DFT results

TiHfBiNaO6 (space group F-43m)
functional: r²SCAN
remark: doubtful
electron effective mass: 0.30 m_e

NbPb2ScO6 (space group Pmm2), biaxially strained by -3% in the (010) plane
functional: GGA-PBE
remark: doubtful
electron effective mass: 1.06 m_e

Au3RbS2 (space group C2/m), under uniaxial strain of -1.5% in the [010] direction
functional: GGA-PBE
electron effective mass: 0.38 m_e

GaI3O9 (space group P63)
functional: GGA-PBE
electron effective mass: 0.86 m_e